Relaxed structures from a DFT study of these cases:
- Sb on Si's site with added H near the interface of nitrided SiO2 on the polar faces of 4H-SiC
- Sb on Si's site near the interface of nitrided SiO2 on the polar faces of 4H-SiC

They can include metastable forms and reference structures, such as a clean host or a free molecule. Learned potentials proposed many of the starting structures, and made any amorphous part.

A periodic cell (C83H3N13O62SbSi121, charge +3), relaxed in r2SCAN:
283
Lattice="11.0972 0 0 -0.4268 11.089 0 -0.4669 -0.38 26.8402" pbc="T T T"
C 7.982 0.709 0.531
C 3.269 7.269 0.65
C 2.019 2.062 0.708
C 6.325 6.514 0.734
C 0.22 7.932 0.65
C 10.123 2.945 0.783
N 5.001 1.382 0.916
C 1.208 5.052 0.853
N 8.38 8.791 0.884
N 5.403 9.577 0.859
N 2.45 10.262 0.938
N 10.541 10.976 0.894
N 7.086 3.613 0.962
N 4.183 4.281 0.968
N 9.239 5.83 1.001
Si 7.104 10.024 1.228
Si 1.572 0.339 1.343
Si 9.718 1.147 1.285
Si 6.678 1.905 1.328
Si 3.748 2.586 1.344
Si 5.028 7.879 1.267
Si 1.995 8.585 1.323
Si 10.045 9.307 1.278
Si 4.14 10.774 1.346
Si 0.755 3.327 1.41
Si 8.769 4.135 1.41
Si 5.83 4.771 1.421
Si 2.934 5.497 1.414
Si -0.164 6.237 1.449
Si 8.05 7.086 1.392
C 1.577 0.38 3.242
C 9.684 1.135 3.2
C 6.708 1.859 3.229
C 4.985 7.772 3.179
C 1.996 8.493 3.21
C 10.13 9.235 3.197
C 7.127 10.03 3.17
C 4.141 10.738 3.242
C 3.71 2.592 3.25
C 0.741 3.334 3.284
C 8.826 4.09 3.284
C 5.849 4.83 3.291
C 2.877 5.562 3.284
C -0.125 6.287 3.302
C 7.97 7.058 3.269
Si 6.697 8.306 3.849
Si 8.83 10.497 3.828
Si 6.275 0.149 3.865
Si 3.283 0.875 3.883
Si 0.294 1.61 3.873
Si 8.4 2.359 3.873
Si 5.421 3.091 3.885
Si 2.447 3.828 3.901
Si 10.539 4.561 3.906
Si 7.549 5.328 3.908
Si 4.576 6.062 3.893
Si 1.585 6.783 3.893
Si 9.686 7.537 3.892
Si 3.71 9.019 3.858
Si 0.717 9.752 3.865
C 8.835 10.478 5.739
C 6.278 0.139 5.769
C 3.289 0.872 5.783
C 0.299 1.605 5.771
C 8.408 2.352 5.769
C 5.433 3.094 5.776
C 2.446 3.833 5.787
C 10.543 4.57 5.788
C 7.553 5.324 5.791
C 4.577 6.063 5.784
C 1.584 6.787 5.786
C 9.683 7.533 5.779
C 6.69 8.282 5.761
C 3.71 9.004 5.763
C 0.727 9.733 5.766
Si 1.583 0.37 6.393
Si 9.685 1.111 6.377
Si 6.707 1.859 6.406
Si 3.734 2.601 6.396
Si 0.733 3.338 6.391
Si 8.832 4.082 6.396
Si 5.852 4.821 6.412
Si 2.876 5.558 6.407
Si -0.129 6.298 6.4
Si 7.976 7.043 6.408
Si 4.994 7.778 6.412
Si 2.009 8.502 6.41
Si 10.113 9.249 6.395
Si 7.128 9.995 6.396
Si 4.148 10.727 6.401
C 1.581 0.366 8.297
C 9.677 1.11 8.258
C 6.7 1.866 8.299
C 3.739 2.609 8.274
C 0.727 3.346 8.273
C 8.823 4.091 8.272
C 5.847 4.824 8.303
C 2.875 5.561 8.29
C -0.138 6.312 8.28
C 7.976 7.045 8.302
C 4.99 7.778 8.307
C 2.005 8.503 8.308
C 10.112 9.254 8.289
C 7.127 9.995 8.295
C 4.147 10.727 8.299
Si 2.038 2.107 8.847
Si -0.146 -0.113 8.896
Si 7.977 0.63 8.931
Si 4.996 1.366 8.937
Si 10.09 2.84 8.861
Si 7.13 3.593 8.935
Si 4.15 4.33 8.947
Si 1.162 5.101 8.89
Si 9.266 5.804 8.932
Si 6.273 6.543 8.946
Si 0.291 8.021 8.947
Si 8.408 8.765 8.937
Si 5.426 9.49 8.948
Si 2.45 10.216 8.921
Si 3.291 7.271 8.958
C 2.08 2.215 10.702
C 10.082 2.84 10.715
C 10.843 -0.133 10.797
C 7.96 0.639 10.831
C 4.98 1.367 10.839
C 7.135 3.6 10.831
C 1.158 5.132 10.757
C 9.268 5.805 10.834
C 6.275 6.546 10.84
C 8.401 8.766 10.834
C 2.522 10.135 10.828
C 4.161 4.344 10.858
C 3.288 7.255 10.866
C 0.279 8.029 10.859
C 5.431 9.478 10.851
Si 0.704 3.39 11.175
Si 9.65 1.168 11.453
Si 6.686 1.884 11.459
Si 3.739 2.641 11.488
Si 8.855 4.074 11.452
Si 5.869 4.833 11.495
Si 2.846 5.539 11.508
Si -0.132 6.29 11.505
Si 7.979 7.044 11.453
Si 4.988 7.749 11.513
Si 1.992 8.449 11.509
Si 10.082 9.245 11.497
Si 7.122 9.999 11.474
Si 4.188 10.72 11.49
Sb 1.581 0.41 11.592
C 0.733 3.309 12.902
C 9.724 1.174 13.347
C 6.682 1.889 13.324
C 7.996 7.06 13.313
C 3.684 2.611 13.398
C 8.9 4.054 13.366
C 5.904 4.835 13.401
C 2.824 5.503 13.438
C -0.129 6.257 13.45
C 4.968 7.724 13.428
C 1.965 8.489 13.389
C 10.116 9.314 13.403
C 7.112 10.011 13.357
C 4.135 10.717 13.381
C 1.581 0.427 13.747
Si 2.206 3.747 13.922
Si -0.382 4.399 13.924
Si 7.657 5.336 13.949
Si 6.264 0.167 13.986
Si 0.318 1.877 14
Si 8.399 2.367 13.952
Si 5.43 3.138 14.029
Si 9.669 7.582 13.992
Si 6.697 8.265 13.999
Si 3.682 8.98 13.964
Si 8.803 10.555 13.974
Si 3.37 0.903 14.108
Si 4.551 5.965 14.082
Si 1.563 6.729 14.117
Si 0.705 9.703 14.166
C 0.717 3.345 15.234
H 6.706 8.262 15.477
O 8.412 2.195 15.583
O 7.946 5.45 15.555
O 3.475 8.938 15.579
O 8.58 10.744 15.602
N 6.332 0.42 15.718
O 3.688 0.986 15.707
O 4.549 5.681 15.711
N 9.497 7.771 15.694
N 5.407 3.121 15.776
N 1.634 6.774 15.882
N 0.736 9.39 15.88
Si 7.955 0.759 16.236
H 0.698 3.335 16.322
Si 5.115 1.489 16.358
Si 2.145 8.405 16.352
Si 8.982 6.309 16.463
O 10.357 5.431 16.696
Si 5.019 4.51 16.77
Si -0.636 8.753 16.758
Si 0.609 6.227 17.209
O 6.129 5.188 17.736
O 7.941 0.877 17.806
O 3.912 3.931 17.838
O 8.233 6.766 17.782
O 0.027 7.653 17.756
O 2.622 8.362 17.862
O 9.741 9.674 17.863
O 4.974 1.554 17.965
O 1.165 5.624 18.621
Si 6.879 6.36 18.563
O 5.967 7.69 18.702
O 0.299 0.631 18.828
Si 4.01 2.604 18.789
O 2.545 1.96 18.965
Si 10.016 10.469 19.248
Si 7.632 0.395 19.318
O 6.04 10.349 19.346
Si 2.488 8.829 19.396
O 2.081 10.391 19.359
Si 1.743 0.716 19.572
O 9.018 -0.223 19.828
Si 5.551 8.844 19.765
O 7.44 5.821 19.968
Si 0.694 6.353 20.042
O 3.964 8.774 20.034
O 10.155 6.211 20.132
O 1.447 7.808 20.118
O 7.412 1.748 20.166
O 4.623 2.858 20.248
O -0.368 9.789 20.571
Si 8.816 5.527 20.774
O 8.934 3.903 20.894
O 1.443 0.838 21.174
O 6.257 8.443 21.157
Si 7.928 2.719 21.369
O 1.21 5.611 21.395
Si 5.135 2.631 21.761
Si 0.221 10.658 21.833
O 6.558 3.385 21.946
O 5.416 1.075 22.148
O 8.595 6.161 22.24
O 7.587 10.443 22.18
O 8.672 1.846 22.52
Si 6.607 9.215 22.515
O 10.54 0.037 22.779
O 3.997 3.132 22.781
O 1.267 9.885 22.808
Si 8.988 0.333 23.003
Si 1.314 5.769 22.988
O 5.294 9.804 23.248
O 2.374 6.914 23.428
Si 5.269 0.236 23.521
Si 7.739 6.637 23.498
O 7.334 8.184 23.486
O 1.836 4.377 23.595
O 6.411 5.72 23.674
O -0.072 6.147 23.728
O 3.715 0.22 23.894
Si 3.196 3.663 24.058
Si 2.03 10.354 24.16
O 8.647 0.025 24.581
O 4.591 7.32 24.747
O 6.137 0.867 24.766
O 4.206 4.687 24.815
Si 5.306 5.862 24.822
O 8.649 6.559 24.825
Si 2.996 7.535 24.764
O 2.55 9.051 24.957
O 1.497 0.124 25.136
O 2.662 2.533 25.093
Si 10.134 6.051 25.062
O -0.054 2.167 25.199
O 8.256 2.389 25.346
Si 7.599 0.877 25.481
O 9.99 4.482 25.464
Si 1.422 1.652 25.661
Si 9.73 2.917 25.793
O 2.517 6.693 26.116
O -0.264 7.168 26.108
O 6.147 5.876 26.212
H 0.788 4.67 26.602

A periodic cell (C83H3N13O62SbSi121, charge +1), relaxed in HSE06:
283
Lattice="11.0972 0 0 -0.4268 11.089 0 -0.4669 -0.38 26.8402" pbc="T T T"
C 7.989 0.705 0.56
C 2.029 2.064 0.733
C 3.286 7.295 0.704
C 0.203 7.949 0.693
C 10.129 2.943 0.819
C 6.336 6.522 0.764
N 5.005 1.381 0.949
C 1.214 5.062 0.885
N 8.373 8.791 0.911
N 5.404 9.571 0.893
N 10.544 10.974 0.922
N 7.094 3.612 0.993
N 4.193 4.287 0.998
N 9.246 5.828 1.031
N 2.449 10.253 0.966
Si 9.729 1.138 1.323
Si 5.025 7.858 1.298
Si 1.99 8.553 1.345
Si 10.045 9.291 1.31
Si 7.103 10.012 1.269
Si 1.576 0.328 1.375
Si 6.682 1.906 1.363
Si 3.759 2.592 1.379
Si 0.764 3.335 1.441
Si 8.774 4.14 1.446
Si 5.841 4.782 1.45
Si 2.945 5.52 1.439
Si 8.045 7.081 1.417
Si 4.138 10.762 1.38
Si -0.162 6.253 1.48
C 9.682 1.137 3.229
C 4.991 7.777 3.214
C 1.99 8.5 3.244
C 10.124 9.242 3.224
C 7.127 10.033 3.199
C 1.576 0.382 3.266
C 6.709 1.86 3.255
C 3.712 2.595 3.276
C 0.744 3.337 3.309
C 8.829 4.092 3.314
C 5.854 4.833 3.316
C 2.881 5.568 3.308
C -0.122 6.291 3.331
C 7.976 7.061 3.293
C 4.14 10.737 3.268
Si 6.276 0.145 3.884
Si 3.285 0.873 3.9
Si 0.298 1.608 3.892
Si 8.405 2.357 3.894
Si 5.427 3.094 3.902
Si 2.452 3.834 3.918
Si 10.544 4.565 3.926
Si 7.555 5.333 3.928
Si 4.582 6.068 3.913
Si 1.588 6.789 3.913
Si 9.687 7.541 3.909
Si 6.696 8.303 3.867
Si 3.708 9.008 3.87
Si 0.72 9.742 3.88
Si 8.836 10.49 3.85
C 6.276 0.143 5.787
C 3.288 0.876 5.799
C 0.298 1.611 5.79
C 8.408 2.357 5.788
C 5.433 3.099 5.792
C 2.445 3.838 5.804
C 10.543 4.574 5.807
C 7.554 5.329 5.81
C 4.578 6.067 5.802
C 1.584 6.792 5.804
C 9.684 7.539 5.797
C 6.692 8.287 5.778
C 3.709 9.007 5.78
C 0.725 9.74 5.783
C 8.833 10.483 5.759
Si 1.579 0.373 6.398
Si 9.682 1.116 6.384
Si 6.704 1.865 6.412
Si 3.731 2.607 6.4
Si 0.73 3.344 6.399
Si 8.829 4.089 6.403
Si 5.85 4.829 6.418
Si 2.874 5.566 6.413
Si -0.132 6.308 6.406
Si 7.975 7.054 6.415
Si 4.993 7.788 6.417
Si 2.006 8.512 6.413
Si 10.112 9.258 6.401
Si 7.127 10.002 6.403
Si 4.144 10.732 6.404
C 1.581 0.37 8.306
C 9.677 1.114 8.267
C 6.7 1.869 8.308
C 3.739 2.613 8.281
C 0.728 3.35 8.284
C 8.823 4.095 8.281
C 5.847 4.827 8.312
C 2.876 5.565 8.298
C -0.138 6.316 8.289
C 7.977 7.048 8.313
C 4.991 7.781 8.315
C 2.004 8.507 8.315
C 10.111 9.258 8.297
C 7.125 9.999 8.304
C 4.146 10.731 8.306
Si 2.037 2.111 8.842
Si -0.148 -0.108 8.892
Si 7.974 0.635 8.928
Si 4.994 1.372 8.932
Si 10.087 2.845 8.857
Si 7.127 3.599 8.932
Si 4.147 4.335 8.943
Si 1.16 5.108 8.885
Si 9.263 5.81 8.928
Si 6.271 6.55 8.942
Si 0.288 8.027 8.942
Si 8.405 8.771 8.934
Si 5.423 9.496 8.943
Si 2.447 10.221 8.915
Si 3.289 7.278 8.953
C 2.08 2.216 10.699
C 10.081 2.842 10.712
C 10.844 -0.129 10.797
C 7.958 0.642 10.83
C 4.979 1.37 10.838
C 7.133 3.603 10.83
C 1.158 5.137 10.755
C 9.268 5.808 10.834
C 6.273 6.549 10.841
C 8.399 8.769 10.833
C 2.518 10.139 10.827
C 4.16 4.347 10.858
C 3.286 7.257 10.865
C 0.277 8.032 10.859
C 5.429 9.48 10.85
Si 0.707 3.391 11.152
Si 9.65 1.168 11.438
Si 6.686 1.885 11.443
Si 8.857 4.074 11.437
Si 7.98 7.045 11.438
Si 3.74 2.642 11.473
Si 5.871 4.835 11.482
Si 2.847 5.541 11.495
Si -0.131 6.292 11.49
Si 4.988 7.75 11.499
Si 1.992 8.45 11.495
Si 10.081 9.246 11.483
Si 7.121 10 11.459
Si 4.187 10.722 11.475
Sb 1.581 0.414 11.572
C 0.73 3.313 12.88
C 9.723 1.177 13.336
C 6.677 1.892 13.313
C 7.995 7.064 13.303
C 7.107 10.015 13.345
C 3.68 2.616 13.387
C 8.899 4.057 13.354
C 5.903 4.838 13.394
C 2.819 5.506 13.43
C -0.133 6.26 13.44
C 4.964 7.726 13.419
C 1.961 8.491 13.38
C 10.112 9.318 13.394
C 4.129 10.719 13.37
C 1.578 0.431 13.722
Si 8.399 2.368 13.93
Si 2.203 3.749 13.895
Si -0.384 4.399 13.896
Si 7.66 5.338 13.928
Si 3.68 8.98 13.945
Si 6.261 0.171 13.961
Si 0.318 1.879 13.971
Si 5.427 3.14 14.006
Si 9.669 7.582 13.97
Si 6.696 8.268 13.976
Si 8.798 10.558 13.953
Si 3.368 0.906 14.082
Si 4.549 5.964 14.063
Si 1.56 6.729 14.098
Si 0.704 9.707 14.139
C 0.714 3.347 15.201
O 7.956 5.455 15.536
H 6.711 8.266 15.454
O 8.406 2.196 15.564
O 3.47 8.934 15.562
O 8.568 10.748 15.584
N 6.324 0.426 15.697
O 3.683 0.989 15.684
O 4.543 5.675 15.697
N 9.503 7.773 15.678
N 5.399 3.122 15.761
N 1.626 6.776 15.871
N 0.733 9.394 15.856
Si 7.945 0.763 16.204
Si 5.106 1.492 16.328
H 0.694 3.336 16.288
Si 2.134 8.407 16.319
Si 8.985 6.315 16.441
Si 5.017 4.508 16.749
O 10.354 5.437 16.698
Si -0.629 8.756 16.732
Si 0.604 6.238 17.197
O 6.124 5.194 17.716
O 0.022 7.66 17.741
O 7.931 0.88 17.777
O 3.926 3.931 17.838
O 8.223 6.773 17.754
O 2.6 8.385 17.836
O 9.772 9.684 17.848
O 4.962 1.55 17.937
Si 6.88 6.359 18.54
O 1.153 5.638 18.618
O 5.967 7.685 18.701
O 0.289 0.651 18.822
Si 4.009 2.595 18.77
O 2.538 1.961 18.934
Si 10.019 10.479 19.233
Si 7.626 0.388 19.281
O 6.035 10.345 19.31
Si 2.473 8.839 19.369
O 2.066 10.401 19.354
Si 1.734 0.728 19.558
Si 5.542 8.848 19.748
O 9.006 -0.24 19.786
O 7.446 5.814 19.939
Si 0.683 6.363 20.041
O 3.953 8.781 19.994
O 7.409 1.731 20.142
O 10.146 6.203 20.129
O 1.433 7.822 20.093
O 4.602 2.812 20.242
O -0.371 9.829 20.573
Si 8.808 5.51 20.762
O 8.922 3.883 20.857
O 6.231 8.472 21.147
O 1.442 0.869 21.155
Si 7.912 2.708 21.344
O 1.192 5.653 21.407
Si 5.123 2.622 21.759
Si 0.22 10.7 21.835
O 6.543 3.39 21.895
O 5.437 1.084 22.175
O 8.571 6.114 22.23
O 7.631 10.418 22.169
O 8.635 1.841 22.505
Si 6.626 9.213 22.51
O 10.54 0.092 22.77
O 3.991 3.127 22.773
O 1.265 9.935 22.807
Si 8.981 0.341 23.008
Si 1.294 5.778 23.011
O 5.341 9.824 23.263
O 7.35 8.154 23.443
Si 5.292 0.242 23.55
Si 7.734 6.603 23.499
O 2.34 6.919 23.462
O 1.837 4.37 23.552
O 6.399 5.708 23.688
O -0.093 6.117 23.755
O 3.735 0.216 23.893
Si 3.189 3.669 24.052
Si 2.039 10.367 24.169
O 8.632 0.024 24.574
O 4.582 7.324 24.696
O 6.15 0.871 24.793
O 4.197 4.691 24.795
Si 5.292 5.873 24.84
O 8.641 6.535 24.814
Si 2.987 7.529 24.8
O 2.554 9.058 24.937
O 1.516 0.145 25.14
O 2.652 2.547 25.087
Si 10.126 6.053 25.11
O -0.046 2.173 25.234
O 8.279 2.37 25.37
Si 7.61 0.87 25.52
O 9.981 4.476 25.494
Si 1.43 1.663 25.694
Si 9.739 2.917 25.84
O 2.539 6.721 26.143
O -0.297 7.143 26.144
O 6.11 5.882 26.227
H 0.786 4.686 26.636

A periodic cell (C83H3N13O62SbSi121, net moment 1 μB), relaxed in HSE06:
283
Lattice="11.0972 0 0 -0.4268 11.089 0 -0.4669 -0.38 26.8402" pbc="T T T"
C 7.99 0.708 0.552
C 2.029 2.067 0.729
C 3.287 7.298 0.699
C 0.204 7.953 0.688
C 10.129 2.947 0.814
C 6.336 6.527 0.76
N 5.006 1.385 0.939
C 1.214 5.066 0.878
N 8.373 8.794 0.903
N 5.405 9.574 0.885
N 10.544 10.977 0.913
N 7.094 3.617 0.984
N 4.193 4.292 0.99
N 9.246 5.832 1.022
N 2.45 10.257 0.958
Si 9.73 1.141 1.321
Si 5.025 7.862 1.299
Si 1.991 8.557 1.341
Si 10.045 9.295 1.308
Si 7.104 10.015 1.268
Si 1.577 0.33 1.372
Si 6.682 1.91 1.359
Si 3.76 2.596 1.377
Si 0.765 3.34 1.438
Si 8.773 4.145 1.443
Si 5.841 4.787 1.447
Si 2.946 5.524 1.437
Si 8.045 7.085 1.416
Si 4.139 10.766 1.377
Si -0.162 6.258 1.476
C 9.682 1.141 3.221
C 6.711 1.864 3.246
C 4.992 7.782 3.209
C 1.991 8.504 3.236
C 10.124 9.246 3.217
C 7.128 10.037 3.192
C 1.577 0.386 3.257
C 3.713 2.599 3.268
C 0.745 3.342 3.301
C 8.828 4.097 3.306
C 5.855 4.839 3.31
C 2.882 5.573 3.301
C -0.122 6.297 3.323
C 7.976 7.066 3.288
C 4.142 10.741 3.26
Si 8.836 10.494 3.85
Si 6.278 0.149 3.881
Si 3.286 0.877 3.895
Si 0.299 1.612 3.888
Si 8.405 2.362 3.892
Si 5.429 3.099 3.898
Si 2.454 3.838 3.915
Si 10.543 4.571 3.923
Si 7.555 5.338 3.927
Si 4.582 6.072 3.913
Si 1.589 6.792 3.91
Si 9.687 7.546 3.909
Si 6.697 8.307 3.868
Si 3.708 9.013 3.869
Si 0.721 9.746 3.876
C 6.279 0.148 5.779
C 3.29 0.881 5.785
C 0.298 1.615 5.776
C 8.408 2.362 5.782
C 5.438 3.105 5.782
C 2.446 3.842 5.795
C 10.541 4.582 5.796
C 7.554 5.336 5.806
C 4.577 6.072 5.799
C 1.584 6.793 5.795
C 9.684 7.544 5.791
C 6.692 8.292 5.775
C 3.709 9.011 5.773
C 0.725 9.743 5.771
C 8.834 10.488 5.754
Si 1.58 0.378 6.392
Si 9.685 1.122 6.385
Si 6.705 1.869 6.414
Si 3.736 2.61 6.393
Si 0.727 3.35 6.39
Si 8.829 4.095 6.404
Si 5.85 4.833 6.421
Si 2.873 5.569 6.415
Si -0.132 6.312 6.407
Si 7.976 7.06 6.418
Si 4.991 7.794 6.42
Si 2.004 8.514 6.409
Si 10.114 9.263 6.402
Si 7.128 10.008 6.407
Si 4.147 10.739 6.401
C 1.586 0.376 8.282
C 9.68 1.12 8.259
C 6.702 1.873 8.306
C 3.748 2.617 8.26
C 0.721 3.358 8.261
C 8.822 4.1 8.277
C 5.846 4.833 8.309
C 2.874 5.567 8.297
C -0.138 6.32 8.286
C 7.977 7.056 8.311
C 4.989 7.788 8.314
C 2 8.506 8.297
C 10.115 9.264 8.29
C 7.127 10.004 8.304
C 4.151 10.738 8.29
Si 2.039 2.124 8.821
Si -0.137 -0.1 8.897
Si 7.981 0.641 8.932
Si 4.991 1.375 8.932
Si 10.09 2.849 8.854
Si 7.127 3.603 8.933
Si 4.144 4.334 8.946
Si 1.157 5.106 8.888
Si 9.262 5.816 8.929
Si 6.269 6.557 8.944
Si 0.289 8.034 8.941
Si 8.411 8.781 8.94
Si 5.421 9.506 8.95
Si 2.451 10.221 8.905
Si 3.284 7.285 8.956
C 2.085 2.253 10.639
C 10.083 2.849 10.707
C 10.866 -0.118 10.782
C 7.966 0.65 10.832
C 4.973 1.372 10.838
C 7.131 3.607 10.827
C 1.151 5.138 10.758
C 9.265 5.813 10.83
C 6.273 6.556 10.84
C 8.408 8.779 10.839
C 2.535 10.12 10.774
C 4.16 4.348 10.859
C 3.281 7.26 10.866
C 0.277 8.039 10.854
C 5.431 9.49 10.856
Si 0.717 3.381 11.155
Si 9.673 1.168 11.441
Si 6.682 1.885 11.444
Si 8.858 4.076 11.432
Si 7.982 7.054 11.439
Si 3.717 2.637 11.475
Si 5.866 4.838 11.478
Si 2.843 5.543 11.492
Si -0.132 6.302 11.485
Si 4.984 7.758 11.498
Si 1.99 8.471 11.494
Si 10.1 9.27 11.489
Si 7.124 10.009 11.462
Si 4.164 10.722 11.481
Sb 1.63 0.44 11.602
C 0.73 3.281 12.887
C 9.723 1.182 13.339
C 6.67 1.895 13.315
C 8.893 4.06 13.347
C 7.99 7.066 13.306
C 7.102 10.022 13.349
C 3.659 2.608 13.408
C 5.893 4.839 13.388
C 2.812 5.512 13.424
C -0.141 6.262 13.429
C 4.957 7.731 13.419
C 1.944 8.511 13.394
C 10.115 9.322 13.411
C 4.098 10.727 13.393
Si 8.4 2.367 13.921
Si 2.19 3.753 13.899
Si -0.383 4.399 13.88
Si 7.65 5.335 13.92
Si 6.246 0.174 13.964
Si 0.321 1.869 14.048
Si 5.413 3.137 14.001
Si 9.668 7.585 13.971
Si 6.689 8.273 13.972
Si 3.664 8.982 13.954
Si 8.803 10.564 13.952
C 1.517 0.45 14.108
Si 4.541 5.968 14.053
Si 1.548 6.729 14.091
Si 3.314 0.904 14.161
Si 0.692 9.739 14.216
C 0.694 3.406 15.206
O 7.931 5.44 15.535
H 6.705 8.268 15.452
O 8.421 2.201 15.561
O 3.464 8.891 15.576
O 8.59 10.743 15.59
N 6.354 0.428 15.704
O 3.741 1.007 15.744
O 4.541 5.678 15.693
N 9.5 7.742 15.688
N 5.43 3.136 15.761
N 1.613 6.723 15.877
N 0.731 9.313 15.918
Si 7.972 0.764 16.196
Si 5.161 1.51 16.343
H 0.675 3.426 16.293
Si 2.134 8.346 16.332
Si 8.97 6.286 16.437
Si 5.013 4.51 16.738
O 10.325 5.397 16.719
Si -0.633 8.697 16.765
Si 0.589 6.186 17.197
O 6.102 5.191 17.733
O 7.961 0.881 17.775
O 3.916 3.923 17.824
O 8.216 6.751 17.757
O 0.002 7.594 17.779
O 2.619 8.295 17.849
O 9.755 9.628 17.878
O 5.039 1.581 17.96
Si 6.872 6.353 18.54
O 1.146 5.588 18.624
O 5.969 7.686 18.701
O 0.295 0.619 18.81
Si 4.025 2.591 18.757
O 2.57 1.912 18.905
Si 10.016 10.457 19.235
Si 7.635 0.391 19.27
O 6.045 10.344 19.307
O 2.059 10.353 19.322
Si 2.481 8.796 19.362
Si 1.75 0.69 19.525
Si 5.547 8.85 19.743
O 9.014 -0.228 19.796
O 7.434 5.815 19.948
Si 0.679 6.337 20.031
O 3.959 8.778 20.003
O 7.402 1.728 20.139
O 10.14 6.192 20.135
O 1.443 7.79 20.106
O 4.579 2.83 20.245
O -0.374 9.814 20.582
Si 8.8 5.506 20.76
O 8.913 3.88 20.857
O 1.468 0.844 21.127
O 6.241 8.474 21.143
Si 7.903 2.704 21.339
O 1.182 5.628 21.406
Si 5.112 2.626 21.752
Si 0.228 10.698 21.824
O 6.535 3.387 21.893
O 5.425 1.086 22.166
O 8.568 6.108 22.232
O 7.649 10.408 22.174
O 8.625 1.839 22.503
Si 6.633 9.211 22.506
O 10.553 0.117 22.756
O 3.987 3.13 22.777
O 1.264 9.936 22.808
Si 8.992 0.344 23.005
Si 1.286 5.773 23.006
O 5.346 9.828 23.252
O 7.342 8.148 23.445
Si 5.294 0.245 23.542
Si 7.73 6.598 23.499
O 2.331 6.918 23.454
O 1.832 4.372 23.563
O 6.396 5.702 23.686
O -0.099 6.119 23.75
O 3.74 0.213 23.895
Si 3.186 3.67 24.056
Si 2.039 10.368 24.169
O 8.646 0.029 24.572
O 4.577 7.323 24.674
O 6.159 0.872 24.78
O 4.195 4.692 24.796
Si 5.289 5.875 24.836
O 8.637 6.534 24.814
Si 2.983 7.526 24.791
O 2.552 9.056 24.931
O 1.516 0.147 25.136
O 2.653 2.543 25.085
Si 10.124 6.054 25.109
O -0.045 2.175 25.229
O 8.281 2.373 25.363
Si 7.617 0.871 25.516
O 9.982 4.477 25.486
Si 1.43 1.664 25.695
Si 9.741 2.919 25.838
O 2.544 6.72 26.136
O -0.297 7.148 26.136
O 6.106 5.896 26.221
H 0.788 4.691 26.629
